DFT results

ordered In0.5Al0.5O [R-3m], germanium incorporated on the aluminum sublattice, 1 out of 7; WC (remark: doubtful: it includes the strain energy of another functional's geometry); substitution energy: 4.07 eV
MnN (manganese nitride) [I4/mmm], oxygen incorporated on the nitrogen sublattice, 1 out of 16; DFT (PBEsol); substitution energy: -1.86 eV